Computed values

1. Eu2(CO3)3 [C2]: r2SCAN shifted to the HSE06 gap onset of direct absorption at 1 per μm 3.11 eV, calculated onset above band gap 0.02 eV, onset of direct absorption at 10 per μm 3.16 eV, direct absorption at 589 nm 0.00 per μm, efficiency of an ideal solar cell 0.5 μm thick by direct absorption 3.4 %